Calculated properties

Al₆CoGe₂(10-10) surface (space group P-62m), 5.7 Å film by DFT-HSE06 -> work function Φ 4.34 eV